Calculated properties

DFT-PBEsol predicts that InSnRbBr4Cl2 in C2 (-2.4% biaxial strain in the (001) plane, other dimensions held) has an energy relative to the unstrained cell of 5.224 meV/atom and a mean in-plane stress, positive in tension of -1.001 GPa.

CHGNet 0.3.0 (machine-learned potential) gives fluorite-type CoSi2 in Fm-3m (-1% biaxial strain in the (111) plane) an energy relative to the unstrained cell of 1.294 meV/atom and a mean in-plane stress, positive in tension of -1.614 GPa.